{"compound": "amorphous-phase InGaZnO₄", "system": "In atom (bonded to 6 O; 3.42 Å from the defect) at interstitial H (charge -1; as H on metal; nearest metals Zn at 1.7 Å, Ga at 1.7 Å, Ga at 3.1 Å, In at 3.4 Å and In at 3.4 Å)", "method": "HSE06 on r2SCAN geometries", "remark": "such values missed their lab check, which had only other elements; a learned potential made the glass; usually not the lowest form at this charge; includes a lasting rearrangement of the glass; the sign means little, as η is near 1", "¹¹⁵In quadrupolar coupling constant C_Q [MHz]": -331}